Computed values

## fluorinated monoclinic HfO2(-111), with 18.3 F per nm², surface Hf atom (bonded to 3 O and 4 F, and to F of the adsorbate; 2.0 Å below the adsorbate-free surface's top heavy atom) beside reacted SF4 (split into F3S (with no bond to the surface) and F (on Hf)), coverage 0.76 per nm²
r²SCAN on r²SCAN+rVV10 geometries results
remark: the surface is metastable, as it has a lower form; other products may be lower
Q_Bader of Hf (ground state): 2.75 e
QTAIM charge of Hf in the presence of the core hole, including the hole's charge: 2.94 e